Computed values

Calculations on a tetragonal Nb$_{5}$Ge$_{3}$(001) slab with r2SCAN meta-GGA yield an electron work function of 3.78 eV.
With r²SCAN+rVV10, we obtain for ZnSc$_{2}$O$_{4}$ (Fd$\bar{3}$m) a particle elongation (Gibbs–Wulff construction) of 1, a degree of flatness of the equilibrium particle shape of 1, a largest {hkl} Wulff area fraction of 40 %, a mean surface energy of the equilibrium morphology of 1.59 J m-2, a nanoparticle formation energy (size 5 nm) of -3.083 eV per atom and a degree of sphericity of the equilibrium crystal habit of 0.949.
Calculations on GaAlSb$_{2}$ (R3m) (start: r²SCAN) with GW (G0W0 from r²SCAN) yield a calculated bandgap of 1.09 eV.
With HSE06 hybrid DFT, we obtain for Li$_{3}$Mn(IO$_{3}$)$_{6}$ (P$\bar{1}$) a calculated bandgap of 2.94 eV.
With r²SCAN+D4, we obtain for SbAsTeSe$_{2}$ (R3m) a formation energy from the elements of -0.16 eV per atom.
Calculations on Mg$_{7}$BeAl$_{16}$Ge$_{8}$N$_{32}$ (I$\bar{4}$2m) with r²SCANh yield a magnetic moment of 0.00 μB per atom.
With r²SCAN+rVV10, we obtain for In$_{2}$Ge$_{2}$O$_{7}$ (P2$_{1}$/c) a formation energy from the elements of -1.87 eV per atom.
Calculations on KSn3As3 (Pnma) with the study of doping limits (r²SCAN+rVV10, against HSE06's band edges) yield a depth of the n-type pinning level below the bottom of the conduction band of -0.14 eV and a p-type doping limit above the VBM of -0.53 eV.
With r2SCAN meta-GGA, we obtain for the (110) surface of TiNbRe2 (Fm-3m) an E$_{ads}$(F) from r2SCAN of -1.955 eV.
With r²SCAN+rVV10, we obtain for CuMg$_{2}$AlSe$_{4}$ (Pmn2$_{1}$) an atomic volume of 23.7 A^3/atom.
With r2SCAN meta-GGA, we obtain for a EuCu$_{4}$P$_{3}$(102) slab (P4/mmm) a r2SCAN E$_{ads}$(NH$_{3}$, molecular) of -0.83 eV.
With r2SCAN meta-GGA, we obtain for a Li$_{3}$CuMg$_{8}$In$_{4}$S$_{16}$(20$\bar{1}$) slab (Cm) a γ$_{surf}$ of 0.61 J m-2.
Calculations on Sc$_{2}$Zr$_{3}$O$_{9}$ (C2/m) with r²SCAN+rVV10 yield a formation energy from the elements of -3.50 eV per atom.
Calculations on NdCo2B2 (I4/mmm) with r2SCAN meta-GGA yield a modulus of rigidity of 99 GPa and a tensile modulus of 243 GPa.
With r2SCAN meta-GGA, we obtain for Gd$_{3}$Co$_{4}$Ge$_{4}$ (I$\bar{4}$3m) a minimum swap energy ΔE$_{swap}$ over pairs of unlike atoms of 2.59 eV.
With the study of a defect (r²SCAN+rVV10, against HSE06's band edges), we obtain for Sb on Te's site in CuHgInTe3 (Cm) a mid-gap defect formation energy in the most favourable chemical-potential limit of 0.42 eV.
With HSE06 hybrid DFT, we obtain for ZnBe$_{3}$Se$_{4}$ (P$\bar{4}$3m) a calculated E$_{g}$^dir of 3.55 eV and a calculated fundamental gap including spin–orbit effects of 3.39 eV.
With r²SCAN+rVV10, against HSE06's band edges, we obtain for magnesium in an interstitial position (Mg_i) in Ag2CuPTe4 (I-4) a deepest defect energy level (above the VBM or below the CBM, whichever is closer) of 0.13 eV.
With r²SCAN+rVV10, we obtain for CuGa$_{31}$Sb$_{8}$As$_{24}$ (R3m) an atomic volume of 23.8 A^3/atom.
With TASK, we obtain for WOF4 (I4) a calculated offset of the lowest direct gap above the band gap from the TASK meta-GGA of 0.11 eV.
With r2SCAN meta-GGA, we obtain for Ba$_{18}$Sr$_{35}$CdO$_{54}$ (P1) an atomic volume of 18.4 A^3/atom.
With r2SCAN meta-GGA, we obtain for a CaSc$_{4}$Au$_{5}$(111) slab (P4/mmm) a γ$_{surf}$ of 1.16 J m-2.
With r2SCAN meta-GGA, we obtain for KPrSiSe4 (P21) an atomic volume of 29.5 A^3/atom.
With r2SCAN meta-GGA, we obtain for a C14 Ti$_{2}$Ni$_{3}$Si(10$\bar{1}$2) slab (remark: on (10−12), with the saddle 0.77 eV below the gas) a dissociative adsorption barrier of gas-phase H$_{2}$O (r2SCAN) of 0.00 eV.